formula	symmetry	system	functional	remark	result
Sr2BiIrO6	P21/c	(111) surface, ending in O over O	DFT (r2SCAN)	-	tensile surface stress averaged over directions 0.6 N/m
AgCuCdSiTe$_4$	I$\bar{4}$	Al$_\text{Si}$, under the most favorable growth conditions for the defect	r2SCAN+rVV10 with HSE06 band edges	-	formation energy with Fermi level at valence band top (charge 0) 0.68 eV; formation energy with Fermi level at valence band top (charge -1) 0.71 eV
ZnGa$_2$O$_4$	Imma	O$_\text{i}$, under the most favorable growth conditions for the defect	r2SCAN with HSE06 band edges	further charges may be stable	formation energy with Fermi level at valence band top (charge 0) 3.65 eV; formation energy with Fermi level at valence band top (charge -1) 6.19 eV; formation energy with Fermi level at valence band top (charge -2) 8.96 eV
Ag2GaAlS4	I-4	Ag vacancy, site 2c at 0 0.5 0.25	r2SCAN with HSE06 band edges	further charges may be stable	unpaired electrons (charge 0) 1; unpaired electrons (charge -1) 0.00
Ca$_3$Si$_2$O$_7$	P2$_1$/c	(0 0 1) surface plane, top layer O, then Ca and SiO$_2$	DFT (r2SCAN)	-	computed gap at face 4.25 eV
olivine-type Mg$_2$SiS$_4$	-	Al$_\text{Si}$, under the most favorable growth conditions for the defect	r2SCAN with HSE06 band edges	further charges may be stable	formation energy with Fermi level in mid gap -0.22 eV
Ta$_3$Ru$_5$B$_2$	P4/mbm	(1 1 0) surface plane, top layer a half-occupied layer of Ru, then Ta$_2$Ru$_2$B$_2$	DFT (r2SCAN)	-	work function 4.2 eV
InAlP2	I-42d	P on In's site	DD-RSH-CAM	-	transition level above valence band (-1/-2) 2.45 eV; transition level below conduction band (-1/-2) 0.02 eV
Fr$_3$Lu(PO$_4$)$_2$	P$\bar{3}$m1	N$_\text{O}$, 6i position, fractional coordinates 0.19, 0.81, 0.64	hybrid DFT (HSE06)	-	transition level above valence band (+1/0) 1.42 eV; transition level below conduction band (+1/0) 4.66 eV; transition level above valence band (0/-1) 2.72 eV; transition level below conduction band (0/-1) 3.36 eV
Sr2PtSbO6(100)	C2/m	Sr termination above O, from the bulk band edges	DFT (r2SCAN)	The ionisation energy lies outside the usual range, so it may be wrong	electron affinity 0.9 eV
NdOs$_4$Sb$_{12}$	Im$\bar{3}$	neutral V$_\text{Sb}$, antimony-rich environment	DFT (r2SCAN)	-	unrelaxed formation energy 3.32 eV; change of net moment without 4f moments 0.0 μB
In2AsP	P-4m2	As vacancy	DD-RSH-CAM	-	transition level above valence band (+3/+1) 0.03 eV; transition level below conduction band (+3/+1) 0.89 eV; transition level above valence band (+1/-1) 0.79 eV; transition level below conduction band (+1/-1) 0.14 eV
chalcopyrite CuAlS$_2$	-	Cu$_\text{i}$	hybrid DFT (HSE06)	-	transition level above valence band (+1/-1) 2.57 eV; transition level below conduction band (+1/-1) 0.59 eV
NiAsSe	P2$_1$3	(2 1 0) surface plane, top layer Se (out of AsSe), then a half-occupied layer of Ni, As (out of AsSe) and Ni	DFT (r2SCAN)	-	surface energy 0.8 J/m²
YRu2Ge2	I4/mmm	neutral Ge vacancy, Ge-rich	DFT (r2SCAN)	-	unrelaxed formation energy 4.65 eV; change of net moment 0.0 μB
Cs2PdI2Br4(100)	I4/mmm	2 Br termination above Cs2PdI2, from the bulk band edges	r2SCAN+rVV10	-	electron affinity 5.9 eV
La$_2$SiO$_5$	C2/c	neutral V$_\text{La}$, Wyckoff site 8f, x = 0.15, y = 0.12, z = 0.83, La-rich chemical potential	DFT (r2SCAN)	-	formation energy 12.7 eV
β-Si$_3$N$_4$	-	Hf$_\text{Si}$–C$_\text{Si}$ pair	DFT (r2SCAN)	some electrons of C_Si–Hf_Si(-4) may be the host's own; C_Si–Hf_Si(-4) may not be converged	transition level above valence band (-3/-4) 4.82 eV
B11 TiAu	-	(1 0 0) surface plane, top layer TiAu, then TiAu	DFT (r2SCAN)	-	outer atoms move out from slab middle (Ti) -0.17 Å; outer atoms move out from slab middle (Au) 0.00 Å
Pb$_{0.933}$Ag$_{0.067}$Se	Fm$\bar{3}$m	randomly mixed alloy	r2SCAN+rVV10	-	mixing energy 16.3 meV/atom; interaction parameter 0.524 eV per shared site; net spin moment 0.00 μB/atom; density 8.22 g/cm³; volume above Vegard's law -0.1 %
CsB$_5$O$_8$	P2$_1$/c	(0 1 1) surface plane, top layer B, then O	DFT (r2SCAN)	-	filled surface states above valence top 0.53 eV; tensile surface stress averaged over directions 0.7 N/m
Ni$_3$B	Pnma	Zn at infinite dilution	DFT (r2SCAN)	it replaces Ni	heat of solution at saturation 0.59 eV; change of volume 2.4 Å³ per solute atom
La$_6$SiSe$_3$S$_2$	C2/m	(0 0 1) surface plane, top layer a half-occupied layer of S, then La, Se and La	r2SCAN+rVV10	-	work function 3.2 eV
SnMoO2	P2/c	-	r2SCAN+U+rVV10	-	sizes of spin moments (with spin-orbit coupling, Mo) 1.75 μB
CuAl$_3$As$_2$Se$_2$	P$\bar{4}$m2	F$_\text{Se}$, under the most favorable growth conditions for the defect	r2SCAN with HSE06 band edges	-	formation energy with Fermi level in mid gap 2.39 eV
Ba$_2$Ag$_4$In$_3$Sn	P$\bar{4}$m2	(1 1 2) surface plane, top layer In, then Ag	DFT (r2SCAN)	-	outer atoms move out from slab middle (In) -0.13 Å
SrCu2O4	I41/a	(101) surface, ending in half a plane of Cu over Sr	DFT (r2SCAN)	-	outer atoms move out from slab middle (Cu) -0.48 Å
BaP$_2$O$_6$	P2$_1$/c	(1 0 $\bar{1}$) surface plane, top layer 2 O, then O, from the bulk band edges	DFT (r2SCAN)	-	electron affinity 1.3 eV
Sc$_6$O	P$\bar{3}$1m	(2$\bar{1}$$\bar{1}$1) surface plane, top layer 3 Sc, then O	DFT (r2SCAN)	-	tensile surface stress averaged over directions 0.8 N/m
Zn$_4$Se$_3$S	R3m	(11$\bar{2}$0) surface plane, top layer Zn$_4$Se$_3$S, then Zn$_4$Se$_3$S	DFT (r2SCAN)	-	tensile surface stress averaged over directions 0.3 N/m
Cs2LiAlP2	Ibam	-	r2SCAN+rVV10	-	energy above hull 0.0 meV/atom; cohesive energy 3.12 eV/atom; density 3.77 g/cm³
C$_{12}$H$_8$N$_4$S$_4$Zn	C2/c	(0 1 0) surface plane, top layer 2 S (out of C$_2$H$_2$S$_2$), then 2 C (out of C$_2$H$_2$), 2 N (out of ZnN$_2$), 2 S, Zn (out of ZnN$_2$), 2 H, 2 H (out of C$_2$H$_2$), 2 C, 2 C, 2 N, 2 C, C$_2$H$_2$ (out of C$_2$H$_2$S$_2$) and 2 H, from the bulk band edges	hybrid DFT (HSE06)	-	electron affinity 3.8 eV